Calculated properties

Compound & System & Theory & Remark & Quadrupole coupling C_Q of ¹⁷O [MHz] \\
\hline
low-density amorphous InGaZnO$_4$ (5.53 g/cm³) & O atom (bonded to 1 In, 2 Ga and 1 Zn at 1.90 to 2.17 Å) (the higher in coupling of 2 such), melt-quench model no. 5, without defects & r2SCAN with semicore states & such values missed their lab check; a learned potential made the glass & 2.41 \\